Simulation summary

With r²SCAN, we obtain for hexagonal Y-Mg-Ir-Cu compound Y3Mg3Ir2Cu in P-62m a formation energy of -0.5 eV/atom.